According to r2SCAN+rVV10, a free-standing (111) film of 5 cation layers cut from monoclinic (P21/c) ZrO2 (at -1.5% biaxial strain, bare) (remark: not checked against measurements) has a layer-averaged bond length for cation layer 1 (layer 1 outermost, both faces averaged) of 2.107 angstrom, a layer-averaged bond length for cation layer 2 (layer 1 outermost, both faces averaged) of 2.129 angstrom and a layer-averaged bond length for cation layer 3 (layer 1 outermost, both faces averaged) of 2.130 angstrom.
At the r2SCAN+rVV10 level, a vacuum-separated HfO₂ (100) slab containing 8 cation planes and constructed from the tetragonal structure (space group P42/nmc) (top and bottom surfaces each with 1 NH₃ added per 37 Å², Miller indices of the 3.6 × 3.6 × 5.2 Å cell) (remark: not checked against measurements; it may have no barrier to the lower form; only metastable) shows a layer-averaged bond length for cation layer 1 (layer 1 outermost, both faces averaged) of 2.088 angstrom, a layer-averaged bond length for cation layer 2 (layer 1 outermost, both faces averaged) of 2.150 angstrom, a layer-averaged bond length for cation layer 3 (layer 1 outermost, both faces averaged) of 2.120 angstrom and a layer-averaged bond length for cation layer 4 (layer 1 outermost, both faces averaged) of 2.133 angstrom.
According to r2SCAN+rVV10, a free-standing (010) film of 8 cation layers cut from polar orthorhombic (Pca21) Hf0.5Zr0.5O2 (polar axis c, Hf and Zr in alternate planes, with 2 H2O taken up on each face per 27 Å² cell) (remark: not checked against measurements) has a layer-averaged bond length for cation layer 1 (layer 1 outermost, both faces averaged) of 2.132 angstrom, a layer-averaged bond length for cation layer 2 (layer 1 outermost, both faces averaged) of 2.141 angstrom, a layer-averaged bond length for cation layer 3 (layer 1 outermost, both faces averaged) of 2.141 angstrom and a layer-averaged bond length for cation layer 4 (layer 1 outermost, both faces averaged) of 2.140 angstrom.